Computed values

We ran HSE06 on Ga_Hf defect near the interface between amorphous HfO$_{2}$ and the amorphous InGaZn$_{4}$O$_{7}$ beneath it (2.1 Å deep in the a-HfO$_{2}$ layer measured from interface 2, bonded to 8 O) (remark: one site in one model; involves a charge at which the stack's own anions bond to each other; this method missed its lab check) and found that its effective U for charge state +1 is 1.31 eV and its effective U for charge state 0 is -1.14 eV.